At the PBEsol level, Ge₂Bi₂Te₅ (Cm, No. 8) (-3% [010] uniaxial strain) shows a ΔE vs. the undeformed cell of 12.06 meV/atom and a stress along the uniaxial loading direction (positive for tension) of -4.178 GPa.
At the PBEsol level, cristobalite-like boron phosphate (ε_biax = -0.8% in the (001) plane) (remark: without LO-TO splitting) shows a highest Γ-point phonon frequency of 1096 cm⁻¹.
According to PBE, Ba2ZrPbO6 (Fm-3m) (-1.5% biaxial strain in the (111) plane) has a hole effective mass mh* harmonically averaged over directions of 1.252 mₑ.
At the PBE+D3(BJ) level, PbSi5N8 (I-4) shows a hole effective mass mh* harmonically averaged over directions of 1.300 mₑ.
At the PBE+D3 level, Ge₂CO₂ (I4̄m2, No. 119) (ε_biax = -0.5% in the (001) plane) shows a lowest optical-branch frequency at the BZ center (negative for an imaginary mode) of 166.2 cm⁻¹.
At the r2SCAN level, Ba₂LaCu₂VO₈ (P4/mmm, No. 123) (remark: doubtful) shows a mean density of states in a window of roughly ±0.4 eV centred on EF of 0.158 states/eV per atom.
At the PBEsol level, Pb₂ZrTiO₆ (PZT 50/50) (I4mm, No. 107) shows an E_f of -2.49 eV atom⁻¹.
According to PET-OMat-S (machine-learned potential), Mn6Pt5Cu (Pmmm) has a lowest optical-branch frequency at the BZ center (negative for an imaginary mode) of 47.58 cm⁻¹.